Computed values

crystal; symmetry; theory; Nb 4d partial density of states at the Fermi level per eV per Nb atom; Mn 3d partial density of states at the Fermi level per eV per Mn atom
Nb2Mn; I4/mmm; r2SCAN; 0.40; 0.38